DFT results

TlOsBr₆ [C2/c, No. 15] / r2SCAN+rVV10 / modulus of the Os atomic spin moment with SO coupling 1.50 Bohr magnetons
TiNiGa [P-6m2, No. 187] / DFT (r2SCAN) / number of 3d electrons per titanium atom in filled states 2.9 / Ti 3d-band center vs. E_F (occupied states) -1.82 eV / number of 3d electrons per nickel atom in filled states 8.8 / Ni 3d-band center vs. E_F (occupied states) -2.15 eV / number of 4s electrons per gallium atom in filled states 1.2 / Ga 4s-band center vs. E_F (occupied states) -7.04 eV
TlAg₂RuCl₆ [R-3, No. 148] / hybrid DFT (HSE06) / calculated electronic band gap 1.8 eV
Al₂CS [P-4m2, No. 115] / DFT (r2SCAN) / bulk modulus K 122 GPa